Task: estimate the PBEsol result for Al2 Ca1 Si1 Sn1 (space group P3m1).
Answer: lowest q = 0 optical phonon frequency ν_opt (minus sign if imaginary) 79.46 cm^-1, basal-plane ρe-ph at 300 K 37.75 μΩ-cm, phonon-limited electrical resistivity ρc at 300 K 128.0 μΩ-cm, electron-phonon coupling strength λ 0.337 and 300 K electron mean free path 7.696 nm

Task: estimate the HSE06 result for NaMgLa2 (space group Pmm2).
Answer: cell volume per atom 33.8 A^3/atom

Q: What does MACE-MPA-0 (machine-learned potential) give for Ba4 O8 Si1 Sn1 (space group Pm) (remark: without LO-TO splitting)?
A: The maximum zone-center phonon frequency (no LO-TO splitting) is 814 cm^-1.

Task: estimate the HSE06 result for Ga5N2P3 (space group Imm2).
Answer: heat of formation -0.34 eV atom⁻¹

Task: estimate the PBE0-1/3 result for As1 Ga2 P1 (space group P3m1) (sheared by +1.12% between the [11-20] and [1-100] axes).
Answer: computed smallest valence-to-conduction band gap at the same k-point 2.722 eV
In the lab, GaP0.5As0.5 (alloy, F-43m) shows a smallest direct gap of 2.04 eV (polycrystal, 1e+17 carriers per cm³, 300 K, electroreflectance).

Task: estimate the HSE12s result for Ga1 Na1 O8 Se2 (space group C2/m) (constrained to the AgGaSe2O8 lattice).
Answer: computed band-gap energy 5.55 eV

Task: estimate the r2SCAN+rVV10 result for Ge1 Se6 Si1 Sn2 (space group P21).
Answer: density 4.938 g/cm^3, ⟨dNN⟩ 2.396 angstrom, unit-cell parameter a 7.167 angstrom, b lattice parameter 10.50 angstrom, c-axis lattice parameter 7.520 angstrom and β angle of the conventional unit cell 105.1 °

Q: What does PET-OMat-S (machine-learned potential) give for Cu1 Ir1 Mg1 Zr1 (space group F-43m) (remark: without LO-TO splitting)?
A: The maximum zone-center phonon frequency (no LO-TO splitting) is 278 cm^-1.